First-principles data

## SrSbNO2 in Ima2
PBEsol results
mean electron effective mass: 0.73 electron masses

## Cs3NbO2S2 in Imm2
PBEsol+U results
remark: doubtful
mean electron effective mass: 1.21 electron masses